DFT results

Crystal  Symmetry  Case  Method  Lattice thermal conductivity (a) [W/(m K)]  Lattice thermal conductivity (b) [W/(m K)]  Lattice thermal conductivity (c) [W/(m K)]
MnV3O8  Cm  at 300 K  r²SCAN+U  4.4  5.8  3.4